PBEsol gives Cs2K2ZnP2 (R-3m) a directional harmonic mean hole mass ⟨1/m$_{h}$*⟩⁻¹ of 1.745 m₀, an arithmetic mean of the Voigt and Reuss shear moduli of 7.74 GPa, a Young's modulus (Voigt–Reuss–Hill average) of 19.85 GPa, a single-crystal elastic constant C11 of 26.69 GPa and a single-crystal elastic constant C12 of 11.95 GPa.

HISS predicts that Mg2YBiO6 (R3) (remark: doubtful) has a directional harmonic mean hole mass ⟨1/m$_{h}$*⟩⁻¹ of 2.055 m₀.

r2SCAN predicts that ordered Ba$_{1.5}$Sr$_{0.5}$Ag$_{2}$Te$_{3}$ (Cm, #8) has a directional harmonic mean hole mass ⟨1/m$_{h}$*⟩⁻¹ of 0.399 m₀.

LDA predicts that Ga$_{2}$AlAsSe$_{3}$ (Cm, #8) has a directional harmonic mean hole mass ⟨1/m$_{h}$*⟩⁻¹ of 0.656 m₀.

BEEF-vdW predicts that SeAs2O6F2 (P-3) has a directional harmonic mean hole mass ⟨1/m$_{h}$*⟩⁻¹ of 3.994 m₀.

PBEsol predicts that LaNaOSe (P4/nmm, #129) (remark: doubtful) has a directional harmonic mean hole mass ⟨1/m$_{h}$*⟩⁻¹ of 0.622 m₀.

r2SCAN+SOC predicts that CaPdF$_{6}$ (Fm$\bar{3}$m, #225) (remark: doubtful) has a directional harmonic mean hole mass ⟨1/m$_{h}$*⟩⁻¹ of 5.246 m₀.

r2SCAN predicts that Rb2Li2MgZnSe4 (C222) (remark: doubtful) has a directional harmonic mean hole mass ⟨1/m$_{h}$*⟩⁻¹ of 1.125 m₀.

r2SCAN predicts that SiN$_{3}$Cl (P2$_{1}$/m, #11) has a directional harmonic mean hole mass ⟨1/m$_{h}$*⟩⁻¹ of 1.461 m₀, an arithmetic mean of the Voigt and Reuss shear moduli of 4.84 GPa, a Young's modulus (Voigt–Reuss–Hill average) of 12.12 GPa, a VRH Poisson's ratio of 0.252 and a longitudinal acoustic velocity (polycrystalline average) of 2.840 km s⁻¹.

GLLB-SC gives HfZr$_{2}$S$_{3}$Se$_{3}$ (P3m1, #156) a directional harmonic mean hole mass ⟨1/m$_{h}$*⟩⁻¹ of 0.370 m₀.

PBEsol gives KAg$_{2}$PO$_{3}$S (Cm, #8) (remark: doubtful) a directional harmonic mean hole mass ⟨1/m$_{h}$*⟩⁻¹ of 1.566 m₀.

r2SCAN gives Rb4HICl2 (Cmmm) (remark: doubtful) a directional harmonic mean hole mass ⟨1/m$_{h}$*⟩⁻¹ of 4.416 m₀.

HSE06 predicts that SrN$_{3}$I (P2$_{1}$/m, #11) (remark: doubtful) has a directional harmonic mean hole mass ⟨1/m$_{h}$*⟩⁻¹ of 0.827 m₀.

HSE06 predicts that ordered ZnGe$_{0.5}$Si$_{0.5}$As$_{2}$ (I$\bar{4}$, #82) has a directional harmonic mean hole mass ⟨1/m$_{h}$*⟩⁻¹ of 0.184 m₀.

rMS-RPBEl predicts that ordered Mg$_{0.25}$Cd$_{0.5}$Zn$_{0.25}$S (Pm, #6) has a directional harmonic mean hole mass ⟨1/m$_{h}$*⟩⁻¹ of 0.549 m₀.

r2SCAN gives ordered Mg$_{0.25}$Cd$_{0.75}$Se$_{0.5}$Te$_{0.5}$ (Amm2, #38) a directional harmonic mean hole mass ⟨1/m$_{h}$*⟩⁻¹ of 0.289 m₀.